DFT results

Crystal, Space group, Theory, Compression modulus [GPa]
MgMnCu4, "F-43m, no. 216", r2SCAN meta-GGA, 115
CrP2O8, "C2/c, no. 15", r2SCAN meta-GGA, 38
NbVGeC, "P-3m1, no. 164", r2SCAN meta-GGA, 194
Mn6Fe7, "R-3m, no. 166", r2SCAN meta-GGA, 117
KGd2CuMo4O16, "C2/c, no. 15", r2SCAN meta-GGA, 58
Y2Co2Ru, "C2/c, no. 15", r2SCAN meta-GGA, 100
Ce(HCO2)3, R3m, r²SCAN+U, 78
Ba2MgCu3Sn4, "P-4m2, no. 115", r2SCAN meta-GGA, 56